First-principles data

Compound, Space group, Case, Functional, Remark, Mean density of states in a window of roughly ±0.2 eV centred on EF [states/eV per atom]
LaAgSb2 (lanthanum silver antimonide), P4/nmm, at p = 4 GPa, PBEsol, doubtful, 0.274